First-principles data

formula  symmetry  case  method  lowest optical phonon at the zone centre (negative if imaginary) [cm⁻¹]  mean electronic relative permittivity  long-wavelength refractive index (mean over directions)
monoclinic Ba2H7Re  Cm, no. 8  +1.6% biaxial strain in the (001) plane, other dimensions held  r2SCAN  -45.65  4.135  2.034